Simulation summary

With r²SCAN+D3(BJ)-ATM, we obtain for antifluorite Rb2Se a static permittivity of 5.6.